Simulation summary

| Formula | Case | Theory | Remark | Defect-induced band shift in cation layer 7 with respect to the Fermi level [eV] | Defect-induced band shift in cation layer 8 with respect to the Fermi level [eV] |
|---|---|---|---|---|---|
| a shorted capacitor of wurtzite AlN (0001) between O-ended RuO2(101) electrodes | 8 cation planes thick, rutile RuO2 strained to fit the film, single domain, polarized from bottom to top, with one N vacancy in the outermost layer at the top interface, one per 50 Å², neutral cell, planes counted from the interface that the polarization points away from | r2SCAN+rVV10 | not checked against measurements; an electrode reconstructed | -0.37 | -0.42 |